Calculated properties

Sc2InAlN4 in No. 6
functional: GW (G0W0@HSE06)
calculated lowest direct bandgap: 3.364 eV

CdZnTe2 in No. 160, under +2.25% shear between [1-100] and [0001]
functional: hybrid DFT (HSE06)
calculated lowest direct bandgap: 1.617 eV

Ge5S2Te3 in No. 8
functional: hybrid DFT (HSE06)
calculated lowest direct bandgap: 1.037 eV
m_h* (harmonic average over directions): 0.271 mₑ

Li3PSe4 in Pmn21, at 1.5 GPa
functional: M06
calculated lowest direct bandgap: 3.836 eV

HfZr2TiO8 in P-42m, +1% biaxial strain in the (100) plane, other dimensions held
functional: evGW@r2SCAN
calculated lowest direct bandgap: 6.124 eV

Bi2Sb2SSeTe4 in No. 8, -2% [001] uniaxial strain
functional: HSE06+D3(BJ)
calculated lowest direct bandgap: 0.811 eV

Mg4BiAsN6 in No. 8, lattice fixed to that of Mg4BiSbN6
functional: B3LYP
calculated lowest direct bandgap: 2.604 eV

CsScTe2 in No. 166
functional: GW (G0W0@r2SCAN)
calculated lowest direct bandgap: 2.676 eV